Formula; System; Theory; Remark; Result
amorphous indium gallium zinc oxide with an atomic ratio of In:Ga:Zn = 2:1:2; "O atom (bonded to 3 In; 3.87 Å from the defect) at an O vacancy with one H 3.5 Å away (charge -1; as H on metal; the missing O was bonded to 1 In, 1 Ga and 1 Zn; the metals nearest to the vacant site are Zn at 1.7 Å, In at 1.9 Å, In at 2.4 Å, Zn at 3.3 Å and In at 3.4 Å)"; r2SCAN; "such values missed their lab check; a learned potential made the glass; it may ionize in a larger cell; metals trap two of the electrons, and in HSE06 such forms are almost never as stable as charge +1"; "¹⁷O quadrupole coupling constant (C_Q) -2.74 MHz; quadrupolar asymmetry parameter ηQ 0.89"
amorphous indium gallium zinc oxide with an atomic ratio of In:Ga:Zn = 3:2:1; "O atom (of a hydroxyl; neighbours Ga at 1.98 Å (which has 4 O), In at 2.17 Å (6 O); H at 0.978 Å; 0.98 Å from the defect) at interstitial H (charge -1; as a hydroxyl; nearest metals Ga at 2.4 Å, In at 2.5 Å, In at 2.8 Å, In at 3.0 Å and In at 3.6 Å)"; HSE06 on r²SCAN geometries; "such values missed their lab check; a learned potential made the glass; it may ionize in a larger cell; metals trap two of the electrons, and in HSE06 such forms are almost never as stable as charge +1; the sign means little, as η is near 1"; "¹⁷O quadrupole coupling constant (C_Q) 6.10 MHz; quadrupolar asymmetry parameter ηQ 0.83"
Ga-Zn-O in the amorphous phase (Ga:Zn at. ratio 2:1); O atom (bonded to 3 Ga at 1.86 to 1.87 Å), non-defective cell, melt-quench realization 3; LAK on r²SCAN geometries; "such values missed their lab check; a learned potential made the glass"; ¹⁷O quadrupole coupling constant (C_Q) 4.65 MHz
amorphous indium gallium zinc oxide with an atomic ratio of In:Ga:Zn = 5:1:6; "O atom (bonded to 1 In, 1 Ga and 1 Zn; 2.76 Å from the defect) at an O vacancy holding two H (charge 0; as two H on metals; the missing O was bonded to 4 Zn; nearest metals Zn at 1.9 Å, Zn at 1.9 Å, Zn at 1.9 Å, Zn at 2.2 Å and Ga at 3.5 Å)"; HSE06 on r²SCAN geometries; "such values missed their lab check; a learned potential made the glass"; ¹⁷O quadrupole coupling constant (C_Q) 4.28 MHz
In-Zn-O in the amorphous phase (In:Zn at. ratio 1:2); "O atom (bonded to 1 In and 3 Zn; 2.84 Å from the defect) at interstitial H (charge -1; as a hydroxyl; nearest metals Zn at 2.3 Å, In at 2.4 Å, Zn at 2.5 Å, Zn at 2.6 Å and In at 3.1 Å)"; LAK on r²SCAN geometries; "such values missed their lab check; a learned potential made the glass; it may ionize in a larger cell; metals trap two of the electrons, and in HSE06 such forms are almost never as stable as charge +1; includes a lasting rearrangement of the glass; the sign means little, as η is near 1"; ¹⁷O quadrupole coupling constant (C_Q) -1.37 MHz
amorphous In-Zn oxide (In:Zn = 1:5); "O atom (bonded to 4 Zn; 3.10 Å from the defect) at interstitial H (charge +1; as a hydroxyl; nearest metals Zn at 2.3 Å, Zn at 2.4 Å, Zn at 2.5 Å, Zn at 2.5 Å and Zn at 2.8 Å)"; r2SCAN; "such values missed their lab check; a learned potential made the glass; the sign means little, as η is near 1"; "¹⁷O quadrupole coupling constant (C_Q) -1.88 MHz; quadrupolar asymmetry parameter ηQ 0.95"
In-Ga-O in the amorphous phase (In:Ga at. ratio 3:1); O atom (bonded to 2 In and 1 Ga at 1.93 to 2.07 Å), non-defective cell, melt-quench realization 5; LAK on r²SCAN geometries; "such values missed their lab check; a learned potential made the glass"; ¹⁷O quadrupole coupling constant (C_Q) 3.26 MHz
In-Ga-O in the amorphous phase (In:Ga at. ratio 1:5); "O atom (bonded to 1 In and 2 Ga; 3.86 Å from the defect) at an O vacancy holding two H (charge +2; as one H on metal and a hydroxyl; the missing O was bonded to 1 In and 2 Ga; nearest metals Ga at 1.8 Å, Ga at 1.9 Å, In at 2.3 Å, Ga at 3.1 Å and Ga at 3.3 Å)"; HSE06 on r²SCAN geometries; "such values missed their lab check; a learned potential made the glass"; ¹⁷O quadrupole coupling constant (C_Q) 6.54 MHz
In-Ga-O in the amorphous phase (In:Ga at. ratio 2:1); "O atom (bonded to 2 In and 1 Ga; 2.32 Å from the defect) at interstitial H (charge +1; as a hydroxyl; nearest metals In at 2.4 Å, In at 2.4 Å, In at 3.0 Å, Ga at 3.1 Å and Ga at 3.1 Å)"; r2SCAN; "such values missed their lab check; a learned potential made the glass"; "¹⁷O quadrupole coupling constant (C_Q) 5.12 MHz; quadrupolar asymmetry parameter ηQ 0.16"
amorphous indium gallium zinc oxide with an atomic ratio of In:Ga:Zn = 2:3:1; O atom (bonded to 1 In and 2 Ga at 1.85 to 2.16 Å), non-defective cell, melt-quench realization 7; LAK on r²SCAN geometries; "such values missed their lab check; a learned potential made the glass"; ¹⁷O quadrupole coupling constant (C_Q) 5.05 MHz
Ga-Zn-O in the amorphous phase (Ga:Zn at. ratio 1:1); O atom (bonded to 2 Ga and 2 Zn at 1.86 to 2.21 Å), non-defective cell, melt-quench realization 3; LAK on r²SCAN geometries; "such values missed their lab check; a learned potential made the glass; the sign means little, as η is near 1"; ¹⁷O quadrupole coupling constant (C_Q) 2.08 MHz
amorphous indium gallium zinc oxide with an atomic ratio of In:Ga:Zn = 1:3:6; "O atom (bonded to 2 In and 2 Zn; 3.18 Å from the defect) at interstitial H (charge +1; as a hydroxyl; nearest metals Zn at 2.4 Å, Zn at 2.4 Å, Zn at 2.5 Å, In at 2.8 Å and Ga at 2.8 Å)"; LAK on r²SCAN geometries; "such values missed their lab check; a learned potential made the glass; includes a lasting rearrangement of the glass"; ¹⁷O quadrupole coupling constant (C_Q) -3.09 MHz